compound & symmetry & system & method & shortest oxygen-silicon distance [Å] & shortest oxygen-cobalt distance [Å] & d(O–V_Si) with the vacancy at the nearest ideal Si site [Å] \\
\hline
cobalt disilicide & No. 225 & O at a vacancy trap on the Si sublattice, 1 Si and 2 Co around the oxygen atom & r2SCAN meta-GGA & 1.66 & 1.93 & 1.12 \\